Simulation summary

When a substitutional sulfur impurity next to a substitutional boron impurity in α-Ge (at the measured lattice, charge 0, spin 1/2, about Cs symmetry, nucleus: Ge with 4 Ge at 2.44 to 2.45 Å, 6.1 Å from the atom with the most spin) is calculated with r²SCAN on HSE06 geometries (remark: the isotropic part lacks core polarization), the isotropic hyperfine coupling A_iso of the ⁷³Ge nucleus is -12.9 MHz and the anisotropic ⁷³Ge hyperfine coupling constant b (A∥ = a + 2b) is -1.36 MHz.
We ran PBEsol on HSE06 geometries on a germanium vacancy next to germanium-site silicon in tetragonal GeO2 (charge -3, spin 1/2, about C1 symmetry, nucleus: Ge with 6 O at 1.77 to 1.95 Å, 3.55 Å from the atom with the most spin) (remark: the isotropic part lacks core polarization) and found that its isotropic hyperfine coupling A_iso of the ⁷³Ge nucleus is 1.30 MHz and its anisotropic ⁷³Ge hyperfine coupling constant b (A∥ = a + 2b) is -0.04 MHz.
We ran DD-PBE0 on HSE06 geometries on silicon-site tantalum in zinc-blende SiGe (an ordered alloy, charge -1, spin 1, about Td symmetry, nucleus: Ge with 3 Si at 2.39 Å and 1 Ta at 2.52 Å, 2.52 Å from the atom with the most spin, mean of 4 alike) (remark: the isotropic part lacks core polarization) and found that its isotropic hyperfine coupling A_iso of the ⁷³Ge nucleus is 12.1 MHz and its anisotropic ⁷³Ge hyperfine coupling constant b (A∥ = a + 2b) is 0.32 MHz.